- bare anatase TiO2(101), Cl atom (bonded to Cl, and to Ti of the surface) of intact adsorbed Cl2, coverage 0.86 per nm²: PBEsol ΔSCF on r²SCAN+rVV10 geometries (remark: not checked against measurements; less sure, as electrons probably drifted into a level that the hole pulls down) ΔBE(Cl 2p3/2) vs. Cl bonded to Cl in Cl2(g) -1.23 eV
- pristine In0.5Ga0.5As (110) facet, Cl atom (bonded to Cl) of intact adsorbed Cl2, areal coverage of 0.69 per square nanometer: r²SCAN ΔSCF on r²SCAN+rVV10 geometries (remark: not checked against measurements; the alloy is an ordered stand-in; at best metastable, as a reacted form is lower; less sure, as electrons probably drifted into a level that the hole pulls down) ΔBE(Cl 2p3/2) vs. Cl bonded to Cl in Cl2(g) -6.61 eV, ΔBE_final-state(Cl 2p3/2) relative to Cl bonded to Cl in Cl2(g) -4.10 eV
- amorphous HfO2 with 6.7 OH per nm², Cl atom (bonded to Sn; accepting an H bond from O; one of 3 alike) of intact adsorbed SnCl4, coverage 0.84 per nm²: HSE06 ΔSCF on r²SCAN+rVV10 geometries (remark: not checked against measurements; one small patch, and a learned potential made the glass) Cl 2p3/2 core-level shift (CLS) from the line of Cl bound to Sn in gas-phase SnCl4 -3.10 eV
- Mo(110)-(2×1) with 0.5 ML of O in threefold hollow sites, Cl atom (bonded to 3 Mo of the surface) of reacted TaCl5 (split into Cl4Ta (on Mo and O) and Cl (on Mo)), areal coverage of 0.89 per square nanometer: PBEsol ΔSCF on r²SCAN+rVV10 geometries (remark: not checked against measurements; other products may be lower) ΔEB(Cl 2p3/2) + Φ(adsorbate-free surface), relative to the average over 5 Cl bonded to Ta in gaseous TaCl5 -1.80 eV
- bare α-Al2O3 (0001) substrate, Cl atom (in BCl2; bonded to B) of the adsorbed product of the step BCl3 → BCl2* + Cl*, areal coverage of 0.73 per square nanometer: HSE06 ΔSCF on r²SCAN+rVV10 geometries (remark: not checked against measurements; the product may have lower forms) Cl 2p3/2 core-level shift (CLS) from the line of Cl bound to B in gas-phase BCl3 -0.10 eV
- pristine GaAs (110) facet, Cl atom (in Cl5Si2; bonded to Si; one of 5 alike) of reacted Si2Cl6 (split into Cl5Si2 (on As) and Cl (on Ga)), areal coverage of 0.74 per square nanometer: r²SCAN ΔSCF on r²SCAN+rVV10 geometries (remark: not checked against measurements; other products may be lower) Cl 2p3/2 core-level shift (CLS) from the line of Cl bound to Si in gas-phase Si2Cl6 -1.27 eV, initial-state contribution to the Cl 2p3/2 core-level shift relative to Cl bonded to Si in gas-phase Si2Cl6 0.06 eV, Cl 2p3/2 BE shift due to final-state effects, referenced to Cl bound to Si in Si2Cl6 vapor -1.33 eV
- OH-terminated α-cristobalite SiO2(101) bearing 4.9 single Si–OH groups per square nanometer, Cl atom (in Cl3HMoO2; bonded to Mo) of the adsorbed product of the step O-MoCl4* + H2O2 → O-MoCl3(OOH)* + HCl (earlier: MoCl5 binds at O-H and loses Cl as HCl), areal coverage of 0.61 per square nanometer: r²SCAN ΔSCF on r²SCAN+rVV10 geometries (remark: not checked against measurements; the product may have lower forms) Cl 2p3/2 core-level shift (CLS) from the line of Cl bound to H in gas-phase HCl -2.47 eV, initial-state contribution to the Cl 2p3/2 core-level shift relative to Cl bonded to H in gas-phase HCl 0.02 eV, Cl 2p3/2 BE shift due to final-state effects, referenced to Cl bound to H in HCl vapor -2.49 eV
- fluorinated wurtzite-phase ZnO(10-10) carrying 11.9 F/nm², Cl atom (bonded to 2 Zn of the surface) of reacted ZrCl4 (split into Cl3F2Zr (with F2 from the slab, on O and Zn) and Cl (on Zn)), areal coverage of 0.75 per square nanometer: r²SCAN ΔSCF on r²SCAN+rVV10 geometries (remark: not checked against measurements; the surface is metastable, as it has a lower form; other products may be lower) Cl 2p3/2 core-level shift (CLS) from the line of Cl bound to Zr in gas-phase ZrCl4 -0.25 eV, initial-state contribution to the Cl 2p3/2 core-level shift relative to Cl bonded to Zr in gas-phase ZrCl4 0.91 eV, Cl 2p3/2 BE shift due to final-state effects, referenced to Cl bound to Zr in ZrCl4 vapor -1.16 eV
- pristine TiN (100) facet, Cl atom (in BCl2; bonded to B, and to Ti of the surface; one of 2 alike) of the adsorbed product of the step BCl3 → BCl2* + Cl*, areal coverage of 0.86 per square nanometer: r²SCAN ΔSCF on r²SCAN+rVV10 geometries (remark: not checked against measurements; the product may have lower forms) Cl 2p3/2 BE shift (after adding the work function of the surface without adsorbates, reference: Cl attached to B in BCl3 vapor) -4.44 eV, Cl 2p3/2 BE shift, initial-state part (adsorbate-free surface WF added, reference: Cl bonded to B in gas-phase BCl3) -1.70 eV, Cl 2p3/2 BE shift due to final-state effects, referenced to Cl bound to B in BCl3 vapor (WF of the adsorbate-free surface added to the BE) -2.74 eV
- Ir(111), with a quarter layer of O in fcc hollows (2×2), Cl atom (bonded to Ge, and to Ir of the surface) of intact adsorbed GeCl4, coverage 0.98 per nm²: PBEsol ΔSCF on r²SCAN+rVV10 geometries (remark: not checked against measurements; at best metastable, as a reacted form is lower) Cl 2p3/2 BE shift (after adding the work function of the surface without adsorbates, reference: Cl attached to Ge in GeCl4 vapor) -2.43 eV
- pristine Ru(0001), Cl atom (bonded to P) of intact adsorbed PCl3, areal coverage of 0.99 per square nanometer: RPBE ΔSCF on r²SCAN+rVV10 geometries (remark: not checked against measurements; at best metastable, as a reacted form is lower) Cl 2p3/2 BE shift (after adding the work function of the surface without adsorbates, reference: Cl attached to P in PCl3 vapor) -2.39 eV
- pristine Ta(110), Cl atom (bonded to Mo, and to 3 Ta of the surface; one of 4 alike) of intact adsorbed MoCl5, areal coverage of 0.81 per square nanometer: RPBE ΔSCF on r²SCAN+rVV10 geometries (remark: not checked against measurements; at best metastable, as a reacted form is lower) Cl 2p3/2 BE shift (after adding the work function of the surface without adsorbates, reference: Cl attached to H in HCl vapor) -2.73 eV
- Cl/Si(111) (1 ML, one Cl on each top Si), Cl atom (bonded to Si of the surface) of reacted ClF3 (split into Cl (on Si), 2 × F (on Si) and Cl2FSi (with Cl2Si from the slab, with no bond to the surface)), areal coverage of 0.87 per square nanometer: HSE06 ΔSCF on r²SCAN+rVV10 geometries (remark: not checked against measurements; other products may be lower) Cl 2p3/2 XPS peak shift in binding energy, referenced to Cl with 3 bonded F neighbours in ClF3 vapour -8.67 eV
- pristine Cu(100), Cl atom (bonded to Zr, and to Cu of the surface; one of 4 alike) of intact adsorbed ZrCl4, areal coverage of 0.99 per square nanometer: PBEsol ΔSCF on r²SCAN+rVV10 geometries (remark: not checked against measurements) Cl 2p3/2 BE shift (after adding the work function of the surface without adsorbates, reference: Cl attached to Zr in ZrCl4 vapor) -2.69 eV
- pristine W(110), Cl atom (in Cl3Ti; bonded to Ti, and to W of the surface; one of 2 alike) of the adsorbed product of the step TiCl4 → TiCl3* + Cl*, areal coverage of 0.88 per square nanometer: PBEsol ΔSCF on r²SCAN+rVV10 geometries (remark: not checked against measurements; the product may have lower forms) Cl 2p3/2 BE shift (after adding the work function of the surface without adsorbates, reference: Cl attached to Ti in TiCl4 vapor) -2.10 eV
- monoclinic ZrO2(-111) hydroxylated to 4.5 bridged OH groups/nm², Cl atom (in ClP; bonded to P; accepting an H bond from O) of reacted PCl3 (split into ClP (on O) and 2 × Cl (on Zr)), areal coverage of 0.75 per square nanometer: r²SCAN ΔSCF on r²SCAN+rVV10 geometries (remark: not checked against measurements; other products may be lower) Cl 2p3/2 core-level shift (CLS) from the line of Cl bound to P in gas-phase PCl3 -2.97 eV, initial-state contribution to the Cl 2p3/2 core-level shift relative to Cl bonded to P in gas-phase PCl3 -1.47 eV, Cl 2p3/2 BE shift due to final-state effects, referenced to Cl bound to P in PCl3 vapor -1.50 eV
- bare Rh(111), Cl atom (bonded to 3 Rh of the surface) of the adsorbed product of the step WCl5 → WCl4* + Cl*, coverage 1.01 per nm²: r²SCAN ΔSCF on r²SCAN+rVV10 geometries (remark: not checked against measurements; the product may have lower forms) Cl 2p3/2 BE shift (after adding the work function of the surface without adsorbates, reference: Cl attached to H in HCl vapor) -3.72 eV, Cl 2p3/2 BE shift, initial-state part (adsorbate-free surface WF added, reference: Cl bonded to H in gas-phase HCl) 0.96 eV, Cl 2p3/2 BE shift due to final-state effects, referenced to Cl bound to H in HCl vapor (WF of the adsorbate-free surface added to the BE) -4.68 eV